Simulation summary

We ran r2SCAN+rVV10 on the reaction Ru(tmm)(CO)3 → C7H5O3Ru* + H* (by C-H scission; Ru(tmm)(CO)3 = tricarbonyl(trimethylenemethane)ruthenium) at a full inhibitor layer of 1-hexene (bound by BuCHCH2 → C6H11* + ½ H2; 4.4 per nm²) on bare (0001) face of ruthenium (1.57 nm² of surface per supercell) (remark: an unconfirmed saddle; the inhibitors move aside, over an unknown barrier) and found that its QTAIM charge of the reacting Ru atom at the transition state is 0.15 e, its QTAIM charge of the reacting C atom at the transition state is -0.39 e and its QTAIM charge of the reacting H atom at the transition state is -0.01 e.

We ran ωB97M-V//r2SCAN+rVV10 on the reaction O-H* + ZrCp(NMe2)3 → O-Zr(C5H5)(NMe2)2* + HNMe2 (ZrCp(NMe2)3 = (cyclopentadienyl)tris(dimethylamido)zirconium) at a full inhibitor layer of butanethiol (bound by BuSH + OH* → C4H9S* + H2O; 3.3 per nm²), less one molecule per cell, on a-HfO2 (6.7 OH/nm²) (1.19 nm² of surface per supercell) (remark: not checked against measurements; an unconfirmed saddle; one patch of a glass that a learned potential made) and found that its saddle-point energy relative to the isolated reactants is -0.71 eV and its activation barrier relative to the adsorbed state is 0.42 eV.